Relaxed structures from a DFT study of Sc on Hf's site in a stack of monoclinic HfO2(010) between Mo(110) electrodes with 5.6 more O per nm²

They can include metastable forms and reference structures, such as a clean host or a free molecule. Learned potentials proposed many of the starting structures, and made any amorphous part.

A periodic cell (Hf55Mo75O124Sc), relaxed in r2SCAN:
255
Lattice="10.59 0 0 -1.6816 10.0883 0 -0.1836 -0.7258 30.254" pbc="T T T"
Mo 7.863 5.642 0.009
Mo 7.566 0.495 0.104
Mo 4.979 2.49 0.051
Mo 7.635 3.088 0.09
Mo -0.206 3.831 0.126
Mo -0.062 6.457 0.074
Mo 8.121 8.346 0.06
Mo 0.202 9.11 0.113
Mo 3.754 3.44 2.141
Mo 3.995 6.123 2.126
Mo 4.228 8.79 2.119
Mo 0.774 0.044 2.159
Mo 3.484 0.724 2.172
Mo 6.18 1.388 2.152
Mo 8.961 2.094 2.243
Mo 1.026 2.718 2.177
Mo 6.45 4.109 2.246
Mo 9.136 4.778 2.246
Mo 1.297 5.449 2.222
Mo 6.664 6.786 2.215
Mo -1.177 7.422 2.224
Mo 1.53 8.103 2.209
Mo 6.991 9.495 2.151
Mo 7.418 0.412 4.389
Mo 10.115 1.073 4.4
Mo 2.256 1.754 4.386
Mo 4.952 2.422 4.373
Mo 7.668 3.104 4.391
Mo -0.196 3.771 4.434
Mo 2.518 4.461 4.388
Mo 5.196 5.109 4.409
Mo 7.93 5.782 4.434
Mo 0.053 6.449 4.438
Mo 2.778 7.144 4.406
Mo 5.483 7.801 4.39
Mo 8.199 8.479 4.429
Mo 0.31 9.141 4.419
Mo 3.032 9.815 4.367
Mo 6.216 1.39 6.518
Mo 1.07 2.771 6.546
Mo 0.781 0.041 6.649
Mo 3.509 0.757 6.592
Mo 8.927 2.071 6.617
Mo 6.409 4.096 6.573
Mo 9.175 4.778 6.628
Mo 6.681 6.784 6.623
Mo 1.533 8.142 6.626
Mo 4.254 8.821 6.614
Mo 6.967 9.451 6.626
Mo 3.735 3.444 6.654
Mo 1.28 5.465 6.664
Mo 3.973 6.137 6.662
Mo -1.189 7.435 6.684
Mo 3.071 9.844 8.641
Mo 10.22 1.301 8.688
Mo 5.047 2.373 8.746
Mo 7.576 2.949 8.726
Mo 7.877 5.639 8.743
Mo 0.272 9.202 8.735
Mo 7.424 0.397 8.837
Mo 2.249 1.731 8.796
Mo 2.413 4.323 8.825
Mo -0.207 3.917 8.867
Mo 5.286 5.123 8.852
Mo 2.709 7.231 8.891
Mo 5.456 7.78 8.862
Mo 8.011 8.442 8.909
Mo 0.084 6.554 8.954
O 9.319 0.103 9.98
O 3.553 5.457 10.07
O 9.43 5.434 10.215
O -0.896 8.149 10.195
O -0.26 2.54 10.538
O 2.38 2.914 10.532
O 6.548 5.289 10.536
O 4.069 7.914 10.529
O 2.142 0.261 10.617
O 1.377 7.107 10.649
O 6.806 7.865 10.574
O 4.985 2.748 10.687
O 7.744 2.936 10.677
O 7.013 0.351 10.922
Hf 3.648 1.491 11.545
Hf 8.772 1.433 11.562
Hf 8.02 6.386 11.564
Hf 2.923 6.441 11.761
Hf 0.297 8.681 11.903
Hf 0.956 3.433 11.976
Sc 6.321 3.629 11.982
Hf 5.473 8.74 11.99
O 2.075 9.701 12.479
O 2.592 4.682 12.631
O 7.195 9.773 12.684
O 7.95 4.793 12.753
O -1.182 7.361 12.866
O 2.24 2.195 13.046
O -0.409 2.241 13.054
O 4.859 2.256 13.145
O 6.754 7.296 13.116
O 4.119 7.386 13.094
O 7.57 2.26 13.166
O 1.485 7.35 13.173
O 0.052 4.747 13.309
O 5.273 4.817 13.357
O -0.645 9.757 13.398
O 6.293 -0.309 13.566
Hf 3.688 3.695 14.114
Hf 8.946 3.681 14.109
Hf 8.168 8.701 14.075
Hf 2.866 8.773 14.175
Hf 0.149 6.428 14.535
Hf 0.97 1.364 14.583
Hf 6.263 1.452 14.579
Hf 5.456 6.443 14.572
O 9.849 0.333 15.226
O 4.489 0.394 15.242
O 3.696 5.418 15.241
O 9.019 5.404 15.233
O 2.389 2.789 15.579
O 7.698 2.827 15.639
O -1.046 7.831 15.632
O 1.585 7.86 15.65
O 6.891 7.86 15.611
O -0.244 2.796 15.674
O 5.031 2.846 15.722
O 4.228 7.851 15.703
O 1.065 5.395 16.012
O 1.876 0.361 16.088
O 7.169 0.394 16.108
O 6.365 5.4 16.051
Hf 3.619 1.44 16.741
Hf 8.927 1.416 16.709
Hf 2.8 6.469 16.723
Hf 8.098 6.466 16.705
Hf 1.041 3.671 17.138
Hf 0.218 8.701 17.148
Hf 6.347 3.674 17.167
Hf 5.517 8.727 17.151
O 3.635 -0.316 17.827
O 8.945 -0.318 17.814
O 2.785 4.718 17.809
O 8.087 4.734 17.822
O -0.377 2.286 18.195
O 4.916 2.283 18.221
O -1.212 7.338 18.177
O 4.077 7.333 18.211
O 2.261 2.294 18.273
O 7.57 2.288 18.284
O 1.433 7.323 18.287
O 6.731 7.33 18.275
O 0.146 4.729 18.64
O 1.003 -0.33 18.671
O 6.295 -0.332 18.68
O 5.436 4.732 18.661
Hf 3.695 3.693 19.313
Hf 8.993 3.683 19.301
Hf 2.857 8.725 19.311
Hf 8.158 8.723 19.303
Hf 0.986 1.41 19.741
Hf 6.288 1.416 19.749
Hf 0.151 6.456 19.75
Hf 5.438 6.476 19.742
O 4.544 0.366 20.425
O 9.836 0.372 20.407
O 3.692 5.426 20.409
O 8.992 5.425 20.397
O 2.422 2.805 20.795
O 7.713 2.817 20.784
O 1.577 7.863 20.797
O 6.868 7.871 20.786
O -0.229 2.813 20.863
O 5.064 2.812 20.869
O -1.068 7.853 20.868
O 4.221 7.851 20.898
O 1.06 5.413 21.245
O 6.345 5.429 21.24
O 1.895 0.378 21.262
O 7.195 0.377 21.258
Hf 3.64 1.418 21.903
Hf 8.937 1.433 21.898
Hf 2.794 6.477 21.917
Hf 8.085 6.481 21.891
Hf 1.064 3.658 22.33
Hf 6.35 3.687 22.318
Hf 0.222 8.719 22.337
Hf 5.502 8.727 22.348
O 3.634 -0.303 23.044
O 8.934 -0.297 23.022
O 2.801 4.73 22.999
O 8.093 4.74 22.97
O -0.355 2.273 23.381
O 4.92 2.286 23.377
O 7.572 2.297 23.424
O 1.429 7.334 23.436
O 4.064 7.346 23.436
O 6.719 7.337 23.441
O -1.217 7.351 23.386
O 2.282 2.287 23.485
O 6.26 -0.305 23.831
O 0.159 4.727 23.81
O 5.441 4.728 23.831
O 1.026 -0.313 23.865
Hf 3.696 3.682 24.48
Hf 8.998 3.697 24.451
Hf 2.867 8.766 24.531
Hf 8.18 8.755 24.471
Hf 6.269 1.45 24.908
Hf 0.162 6.438 24.904
Hf 5.451 6.453 24.934
Hf 1.027 1.399 24.988
O 3.727 5.364 25.638
O 9.004 5.427 25.572
O 9.95 0.319 25.695
O 4.606 0.364 25.739
O 7.68 2.875 25.894
O 1.597 7.805 25.924
O 6.929 7.872 25.915
O -0.269 2.815 25.989
O 5.077 2.827 26.015
O 2.377 2.879 26.002
O -1.023 7.853 26.092
O 4.252 7.776 26.191
O 7.293 0.343 26.271
O 1.028 5.412 26.439
O 6.397 5.479 26.422
O 2.087 0.366 26.48
Hf 8.88 1.52 27.039
Hf 2.783 6.372 27.123
Hf 8.156 6.504 27.121
Hf 3.684 1.67 27.152
Hf 0.299 8.655 27.427
Hf 5.683 8.762 27.374
Hf 6.419 3.742 27.512
Hf 0.879 3.614 27.577
O 8.081 4.836 28.232
O 7.394 2.192 28.328
O 8.704 -0.09 28.395
O -0.454 2.233 28.494
O 2.17 2.349 28.523
O 4.727 3.062 28.508
O 2.142 4.947 28.541
O 6.803 7.387 28.491
O 1.967 7.806 28.456
O -0.89 7.21 28.66
O 3.944 0.486 28.848
O 4.215 6.07 28.835
O 1.11 -0.273 28.933
O 4.499 8.795 29.037
Mo 9.928 0.384 30.076
Mo 2.13 1.009 30.208
Mo 2.183 3.668 30.236
Mo 5.016 4.466 30.174
Mo 2.487 6.347 30.17
Mo 5.395 7.074 30.177
Mo 2.67 9.002 30.194

A periodic cell (Hf55Mo75O124Sc), relaxed in r2SCAN:
255
Lattice="10.59 0 0 -1.6816 10.0883 0 -0.1836 -0.7258 30.254" pbc="T T T"
Mo 4.985 2.482 0.05
Mo 7.875 5.64 0.01
Mo 7.574 0.495 0.104
Mo 7.643 3.086 0.091
Mo -0.2 3.833 0.118
Mo -0.053 6.453 0.073
Mo 8.134 8.345 0.056
Mo 0.213 9.107 0.113
Mo 3.762 3.432 2.137
Mo 4.005 6.121 2.123
Mo 4.239 8.784 2.119
Mo 7 9.492 2.148
Mo 0.785 0.038 2.159
Mo 3.494 0.716 2.171
Mo 6.188 1.385 2.152
Mo 8.978 2.09 2.238
Mo 1.038 2.712 2.175
Mo 6.459 4.101 2.242
Mo 1.305 5.443 2.22
Mo 6.676 6.78 2.209
Mo -1.166 7.418 2.22
Mo 1.542 8.097 2.211
Mo 9.149 4.771 2.25
Mo 7.435 0.404 4.376
Mo 10.129 1.068 4.4
Mo 2.265 1.744 4.382
Mo 4.96 2.41 4.378
Mo 7.679 3.09 4.394
Mo -0.18 3.763 4.429
Mo 2.529 4.453 4.387
Mo 5.207 5.101 4.404
Mo 7.953 5.785 4.421
Mo 0.07 6.441 4.443
Mo 2.786 7.132 4.397
Mo 5.495 7.795 4.386
Mo 8.209 8.466 4.428
Mo 0.319 9.129 4.423
Mo 3.043 9.807 4.372
Mo 6.451 4.119 6.514
Mo 0.795 0.022 6.646
Mo 3.506 0.726 6.602
Mo 6.22 1.375 6.558
Mo 8.944 2.062 6.612
Mo 1.08 2.76 6.552
Mo 3.737 3.427 6.644
Mo 9.192 4.759 6.624
Mo 6.688 6.777 6.64
Mo 1.539 8.128 6.634
Mo 4.265 8.788 6.584
Mo 6.986 9.454 6.615
Mo 1.299 5.453 6.668
Mo 3.987 6.123 6.672
Mo -1.185 7.413 6.692
Mo 5.139 2.513 8.633
Mo 3.043 9.771 8.637
Mo 10.265 1.282 8.697
Mo 7.585 2.972 8.745
Mo 7.868 5.611 8.743
Mo 7.446 0.354 8.808
Mo 2.211 1.704 8.844
Mo 5.481 7.837 8.849
Mo 0.229 9.16 8.757
Mo -0.167 3.897 8.866
Mo 2.436 4.288 8.858
Mo 5.271 5.011 8.895
Mo 0.099 6.519 8.94
Mo 2.733 7.24 8.885
Mo 8.005 8.456 8.917
O 9.409 0.093 10.02
O 4.517 1.202 10.032
O 3.581 5.455 10.091
O 9.446 5.393 10.207
O -0.961 8.061 10.26
O -0.243 2.547 10.548
O 2.467 2.896 10.594
O 6.56 5.327 10.562
O 4.087 7.9 10.553
O 6.815 7.89 10.583
O 2.067 0.19 10.656
O 7.736 2.931 10.7
O 1.379 7.125 10.656
O 7.065 0.345 10.895
Hf 8.06 6.442 11.514
Hf 8.787 1.421 11.553
Hf 3.503 1.36 11.706
Hf 2.927 6.457 11.755
Hf 0.242 8.604 11.929
Hf 0.949 3.466 11.977
Sc 6.396 3.735 11.977
Hf 5.47 8.746 11.985
O 2.599 4.693 12.629
O 1.985 9.644 12.565
O 8.852 -0.292 12.723
O 7.968 4.827 12.74
O 4.869 2.35 12.917
O -1.193 7.349 12.914
O 2.19 2.239 13.128
O -0.423 2.259 13.057
O 6.753 7.313 13.115
O 4.111 7.394 13.113
O 7.559 2.294 13.17
O 1.476 7.308 13.198
O 0.053 4.755 13.327
O 5.289 4.837 13.371
O -0.678 9.763 13.413
O 6.244 -0.287 13.531
Hf 3.688 3.727 14.107
Hf 8.941 3.69 14.11
Hf 8.152 8.712 14.092
Hf 2.856 8.742 14.213
Hf 0.937 1.371 14.609
Hf 6.267 1.453 14.557
Hf 0.138 6.426 14.564
Hf 5.46 6.468 14.572
O 9.826 0.34 15.25
O 4.458 0.432 15.188
O 3.68 5.435 15.232
O 9.005 5.407 15.246
O 2.39 2.81 15.605
O 7.693 2.836 15.643
O 6.879 7.87 15.62
O -0.257 2.808 15.686
O 5.037 2.851 15.654
O -1.057 7.839 15.653
O 1.575 7.863 15.67
O 4.219 7.865 15.714
O 1.057 5.4 16.037
O 1.864 0.371 16.1
O 7.149 0.403 16.084
O 6.349 5.413 16.057
Hf 3.61 1.448 16.729
Hf 8.911 1.433 16.723
Hf 2.793 6.468 16.741
Hf 8.089 6.474 16.718
Hf 1.039 3.671 17.151
Hf 6.339 3.682 17.155
Hf 0.207 8.71 17.161
Hf 5.509 8.738 17.161
O 3.637 -0.311 17.814
O 8.924 -0.303 17.824
O 2.783 4.725 17.819
O 8.074 4.738 17.825
O -0.383 2.292 18.201
O 4.913 2.299 18.188
O -1.221 7.344 18.189
O 4.072 7.341 18.215
O 2.261 2.296 18.283
O 7.56 2.296 18.284
O 1.427 7.331 18.295
O 6.722 7.341 18.277
O 0.14 4.735 18.648
O 0.995 -0.321 18.678
O 6.284 -0.319 18.675
O 5.433 4.738 18.659
Hf 3.696 3.696 19.318
Hf 8.988 3.692 19.308
Hf 2.85 8.734 19.314
Hf 8.149 8.733 19.312
Hf 5.434 6.479 19.747
Hf 0.983 1.419 19.752
Hf 6.284 1.425 19.752
Hf 0.145 6.463 19.759
O 4.535 0.38 20.416
O 9.832 0.381 20.412
O 3.689 5.431 20.41
O 8.986 5.433 20.401
O 2.419 2.813 20.799
O 7.71 2.823 20.784
O 1.572 7.871 20.799
O 6.863 7.876 20.788
O -0.233 2.821 20.865
O 5.062 2.818 20.862
O -1.075 7.862 20.872
O 4.216 7.86 20.895
O 1.056 5.421 21.249
O 6.341 5.435 21.242
O 1.891 0.385 21.266
O 7.19 0.384 21.254
Hf 3.636 1.424 21.908
Hf 8.934 1.441 21.904
Hf 2.791 6.484 21.921
Hf 8.081 6.489 21.898
Hf 1.062 3.665 22.336
Hf 6.348 3.694 22.321
Hf 0.22 8.725 22.342
Hf 5.499 8.733 22.35
O 3.634 -0.298 23.043
O 8.93 -0.292 23.022
O 2.8 4.736 23
O 8.091 4.745 22.97
O -0.357 2.279 23.381
O 4.92 2.294 23.372
O 7.57 2.302 23.423
O 1.428 7.34 23.436
O 6.717 7.343 23.44
O -1.218 7.357 23.387
O 4.064 7.353 23.434
O 2.282 2.293 23.485
O 6.259 -0.297 23.829
O 0.158 4.734 23.812
O 5.442 4.734 23.831
O 1.026 -0.306 23.864
Hf 3.697 3.687 24.483
Hf 8.999 3.703 24.455
Hf 2.868 8.771 24.534
Hf 8.181 8.761 24.475
Hf 6.27 1.455 24.912
Hf 0.164 6.444 24.91
Hf 5.453 6.458 24.939
Hf 1.03 1.405 24.993
O 3.728 5.371 25.635
O 9.005 5.434 25.571
O 9.951 0.325 25.695
O 4.608 0.37 25.735
O 7.682 2.879 25.892
O 1.6 7.81 25.923
O 6.932 7.875 25.915
O -0.267 2.821 25.989
O 5.079 2.833 26.014
O 2.38 2.883 26
O -1.021 7.859 26.09
O 4.255 7.783 26.189
O 7.294 0.346 26.27
O 1.029 5.418 26.441
O 6.399 5.483 26.421
O 2.087 0.37 26.479
Hf 8.881 1.525 27.041
Hf 2.786 6.376 27.128
Hf 8.161 6.508 27.124
Hf 3.686 1.674 27.155
Hf 0.303 8.659 27.43
Hf 5.688 8.766 27.377
Hf 6.42 3.747 27.516
Hf 0.88 3.619 27.582
O 8.085 4.837 28.228
O 7.396 2.194 28.325
O 8.708 -0.087 28.393
O -0.449 2.234 28.491
O 2.175 2.349 28.522
O 4.731 3.058 28.508
O 2.15 4.947 28.538
O 6.81 7.388 28.49
O 1.971 7.809 28.453
O -0.881 7.21 28.654
O 3.951 0.481 28.84
O 4.222 6.07 28.83
O 1.115 -0.274 28.936
O 4.507 8.791 29.038
Mo 9.93 0.386 30.08
Mo 2.139 1.005 30.209
Mo 2.191 3.667 30.234
Mo 5.021 4.46 30.174
Mo 2.502 6.339 30.174
Mo 5.401 7.069 30.178
Mo 2.679 9.001 30.194
